Calculated properties

amorphous Ga-Zn-O with Ga:Zn = 1:1, Ga atom (bonded to 5 O; 3.01 Å from the defect) at interstitial H (charge -1; as a hydroxyl; nearest metals Zn at 2.5 Å, Ga at 2.6 Å, Ga at 2.6 Å, Zn at 2.7 Å and Zn at 2.9 Å)
functional: HSE06 on r2SCAN geometries
remark: such values missed their lab check; a learned potential made the glass; metals trap two of the electrons
C_Q (e²qQ/h) of ⁷¹Ga: 19.3 MHz

gaseous InCl2(OCH2CF3), name: dichloro(2,2,2-trifluoroethoxo)indium
functional: binary-encounter-Bethe (BEB) theory on G0W0 levels//ωB97X-D3(BJ)
remark: this method missed its lab check
total electron-impact ionization cross section at the peak: 18.8 Å²

Al3 Ir1 in #194, self-supporting film (orientation (0001), thickness 1.16 nm), 9-atomic-layer slab, Al-terminated on both sides, unrelaxed spacing of 1.32 Å to the subsurface Al/Ir layer, T = 300 K, transport along [11̄00]
functional: PBEsol on rescaled r2SCAN geometries
remark: not checked against measurements
G_ball/W: 5.95 G₀/nm
G_ballistic/A: 0.397 ×10¹⁵ S/m²
area-normalized ballistic conductance relative to bulk: 1.50
σ/σ_bulk (same constant τ): 1.68
majority-spin fraction of the ballistic conductance: 68 %

amorphous InGaZnO₄ with 6.9 OH/nm², band of the symmetric C-H stretch of CH3 bonded to Si (2 modes per cell) at the reacting site before the step O-H* + O-SiMe2(NMe2)* → (O)2SiMe2* + HNMe2 (earlier: SiMe2(NMe2)2 binds at O-H and loses NMe2 as HNMe2), cell area 1.2 nm²
functional: rev-vdW-DF2
remark: one small patch, and a learned potential made the glass
average interatomic distance in the bonds that stretch: 1.104 Å